We ran r²SCAN on tetragonal W₂Cr (space group I4/mmm) and found that its W-5d N(EF) per eV per W atom is 0.37 and its Cr-3d N(EF) per eV per Cr atom is 0.51. When monoclinic MgCuIn₃ (space group P2₁/c) is calculated with r²SCAN, the electric field gradient (EFG) Vzz at magnesium nuclei is 0.91 ×10²¹ V/m², the EFG asymmetry (Mg) is 0.85, the modulus of the magnesium nuclear quadrupole coupling e²Qq/h is 4.38 MHz, the highest zero-field quadrupole resonance frequency of the Mg nuclei is 1.19 MHz, the electric field gradient (EFG) Vzz at copper nuclei is -0.73 ×10²¹ V/m² and the EFG asymmetry (Cu) is 0.26. We ran r²SCAN on tin-119 Mössbauer spectra of orthorhombic Cu₃Sn (space group Cmcm) and found that its average isomer shift relative to CaSnO₃ or SnO₂ is 1.60 mm/s. When monoclinic C₅H₁₂N₂S (space group C2/c) is calculated with r2SCAN+rVV10, the C–H nearest-neighbor distance is 1.09 angstrom, the C–N nearest-neighbor distance is 1.36 angstrom and the C–S nearest-neighbor distance is 1.69 angstrom. We ran r2SCAN+rVV10 shifted to the HSE06 gap on orthorhombic TiSnSe₃ (space group Pnma) and found that its na(589 nm) is 4.02, its refractive index at 589 nm for light polarized along b is 3.65 and its n (E ∥ c, λ = 589 nm) is 3.53. When monoclinic ZnCoF₄ (space group C2/c) is calculated with r2SCAN+U, the occupation n_3d per Zn atom is 10, the barycentre of the filled part of the Zn 3d band referenced to the valence band edge Ev is -3.72 eV, the occupation n_3d per Co atom is 7.1, the barycentre of the filled part of the Co 3d band referenced to the valence band edge Ev is -2.01 eV, the occupation n_2p per F atom is 5.8 and the barycentre of the filled part of the F 2p band referenced to the valence band edge Ev is -3.54 eV. We ran r2SCAN+rVV10 on monoclinic Na₃Pr₂TbTe₆ (space group C2/m) and found that its cell volume per atom is 32.6 Å³ per atom. When BaLa4Au5 (space group P4/mmm) is calculated with r²SCAN, the formation energy from the elements is -0.82 eV/atom.